Calculated properties

Compound & System & Functional & Remark & Result \\
\hline
bare NiAl (110) substrate & surface Al atom (bonded to 6 Ni and 4 Al, and to N of the adsorbate; 0.1 Å above the adsorbate-free surface's top heavy atom; one of 2 alike) beside intact adsorbed NH, adsorbed at a surface density of 1.08 × 10¹⁴ per cm² & r2SCAN on r2SCAN+rVV10 geometries & - & ground-state QTAIM charge of Al 1.82 e; Bader charge on Al in the core-hole state, including the charge of the hole 0.60 e \\
AlN (aluminum nitride) & C dopant on a N site paired with interstitial H (C$_{\mathrm{N}}$–H$_{\mathrm{i}}$), charge 0, atom: Al with 3 N at 1.89 to 1.90 Å and 1 C at 1.94 Å, 1.9 Å from the defect & r2SCAN & - & Al Bader charge q (ground state) 2.39 e; shift in the QTAIM atomic charge of Al from its value in the defect-free crystal -0.01 e \\
α-Al$_2$O$_3$ (0001) (hydroxylated, bridging OH: 15.3 nm⁻²) & Al atom (in CH4AlO; bonded to O and C, and to 2 O of the surface) of the adsorbed product of the step O-AlMe2* + H2O → O-AlMe(OH)* + CH4 (earlier: AlMe3 monomer binds at O-H and loses Me as CH4), adsorbed at a surface density of 0.73 × 10¹⁴ per cm² & r2SCAN on r2SCAN+rVV10 geometries & the product may have lower forms & ground-state QTAIM charge of Al 2.43 e; Bader charge on Al in the core-hole state, including the charge of the hole 2.75 e; Bader electrons gained by the adsorbate upon core-hole creation (overestimates the charge transfer) 0.28 \\
(101) face of alpha-cristobalite SiO$_2$ carrying 4.9 hydroxyls per square nanometre as single silanols & Al atom (in CH4AlO; bonded to O and C, and to 2 O of the surface) of the adsorbed product of the step O-AlMe2* + H2O → O-AlMe(OH)* + CH4 (earlier: AlMe3 monomer binds at O-H and loses Me as CH4), adsorbed at a surface density of 0.61 × 10¹⁴ per cm² & r2SCAN on r2SCAN+rVV10 geometries & the product may have lower forms & ground-state QTAIM charge of Al 2.42 e; Bader charge on Al in the core-hole state, including the charge of the hole 2.76 e; Bader electrons gained by the adsorbate upon core-hole creation (overestimates the charge transfer) 0.24 \\
sandwich of non-crystalline Al$_2$O$_3$ between tungsten (110) slabs enriched in oxygen by 6.2 atoms per nm² & Al atom (bonded to 3 O at 1.79 to 1.93 Å and 2 W at 2.62 to 2.73 Å; 2.1 Å into the amorphous Al2O3 from the electrode's outer plane) in a stack & r2SCAN & one small model of the interface; the stack has a lower, rebuilt form & ground-state QTAIM charge of Al 2.29 e; electron gain Δn at the core-hole site (bands within ~1 eV of E$_F$) 0.11 \\
AlAs (aluminum arsenide) & aluminum–arsenic divacancy (V$_{\mathrm{Al}}$–V$_{\mathrm{As}}$), charge -2, atom: Al with 4 As at 2.40 to 2.50 Å, 3.9 Å from the defect & r2SCAN & the vacancy's electrons may be shared out unevenly & Al Bader charge q (ground state) 1.96 e; shift in the QTAIM atomic charge of Al from its value in the defect-free crystal -0.03 e \\
bare RuAl (110) substrate & surface Al atom (bonded to 6 Ru and 3 Al, and to Cl of the adsorbate; level with the adsorbate-free surface's top heavy atom) beside reacted SiCl4 (split into Cl2Si (on Ru) and 2 × Cl (on Al and Ru)), adsorbed at a surface density of 1.00 × 10¹⁴ per cm² & r2SCAN on r2SCAN+rVV10 geometries & other products may be lower & ground-state QTAIM charge of Al 1.93 e; Bader charge on Al in the core-hole state, including the charge of the hole 0.61 e \\
clean CoSi$_2$(111) surface with Si–Co–Si trilayer termination & Al atom (in C4H10AlO; bonded to O and C, and to Co of the surface) of reacted AlMe2(OiPr) (split into C4H10AlO (on Co and Si) and CH3 (on Si)), adsorbed at a surface density of 0.91 × 10¹⁴ per cm² & r2SCAN on r2SCAN+rVV10 geometries & other products may be lower & ground-state QTAIM charge of Al 2.11 e; Bader charge on Al in the core-hole state, including the charge of the hole 1.32 e; Bader electrons gained by the adsorbate upon core-hole creation (overestimates the charge transfer) 1.57 \\